Calculated properties

* cubic MnNi6Cu (Fm-3m, cubic): DFT-r2SCAN calculated bandgap 0.00 eV
* tetragonal ZnB2Se4 (I-4, tetragonal): G0W0 with spin-orbit coupling calculated bandgap 3.47 eV
* HfTeSe (P2/m): DFT-r2SCAN calculated bandgap 0.00 eV
* GeSi8As7 (P-3m1): DFT-HSE06 calculated bandgap 1.02 eV
* TiVOs6B16 (R3m): DFT-r2SCAN calculated bandgap 0.00 eV
* tetragonal Be2GeO4 (I-42d, tetragonal): DFT-HSE06 calculated bandgap 6.02 eV
* cubic Mg2MnTi3O8 (P2_13, cubic): DFT-r2SCAN calculated bandgap 0.33 eV
* Sc10TaNb9O40 (C2): DD-RSH-CAM with spin-orbit coupling calculated bandgap 5.14 eV
* cubic BaBi2Si3O9(TeO3) (P2_13, cubic): DFT-r2SCAN calculated bandgap 4.21 eV
* Y2Hf3N6 (C2/m): DFT-HSE06 calculated bandgap 1.47 eV
* rhombohedral Sn3Se4 (R-3m, rhombohedral): optB86b-vdW calculated bandgap 0.00 eV
* tetragonal ZnGa2SnAs4 (I-42m, tetragonal): r²SCAN+rVV10 calculated bandgap 0.64 eV
* monoclinic YSb3Se6 (P2_1/m, monoclinic): TASK calculated bandgap 1.33 eV
* monoclinic Na14Cu7Ti5Sn2O28 (C2/m, monoclinic): r²SCAN+U calculated bandgap 1.73 eV
* monoclinic Ca2Pd2Sn (C2/c, monoclinic): DFT-r2SCAN calculated bandgap 0.00 eV
* trigonal RbErMgBr6 (P312, trigonal): DFT-HSE06 (remark: 4f levels left out) calculated bandgap 5.55 eV
* tetragonal LaPSe4 (I4_1/acd, tetragonal): DFT-HSE06 calculated bandgap 2.55 eV
* tetragonal LiGd3W3SiO16 (P-4, tetragonal): DFT-HSE06 calculated bandgap 5.08 eV
* Co2AuO4H (R-3m): r²SCAN+U calculated bandgap 0.99 eV
* trigonal NaTlSe (P3m1, trigonal): DD-r²SCANH with spin-orbit coupling calculated bandgap 1.92 eV
* rhombohedral CaTiO3 (R-3, rhombohedral): DFT-HSE06 calculated bandgap 5.43 eV; vs experiment: CaTiO3 (perovskite, Pnma): band gap = 3.5 eV (approximate)
* trigonal KAl3SnP4 (P3m1, trigonal): DFT-HSE06 calculated bandgap 1.53 eV
* PON (P212121): DFT-HSE06 calculated bandgap 6.84 eV
* NdTiTaO6 (C2): r²SCANh (remark: 4f levels left out) calculated bandgap 4.83 eV